Calculated properties

PdPb<sub>2</sub> (I4/mcm), (100) face, 10.5 Å film | DFT (LDA) (remark: doubtful: it includes the strain energy of another functional's geometry) | E<sub>surf</sub> 0.74 J/m²
wurtzite ZnS (P63mc), (10-10) surface, 9.7 Å film | DFT (LDA) | E<sub>surf</sub> 0.60 J/m²
MoGeSi (I4mm), (110) face, 9.3 Å film | optB88-vdW (remark: doubtful: it includes the strain energy of another functional's geometry) | E<sub>surf</sub> 1.95 J/m²
ScAlO<sub>3</sub> (scandium aluminate) (R3m), (11-20) face, 9.6 Å film | SevenNet-l3i5+D3(BJ) (machine-learned potential) | E<sub>surf</sub> 1.66 J/m²